Calculated properties

Q: What does SevenNet-l3i5 (machine-learned potential) give for CoNiB2 in Pm, No. 6?
A: The enthalpy of mixing ΔH_mix from the Cmcm end members NiB and CoB is 23.68 meV per atom.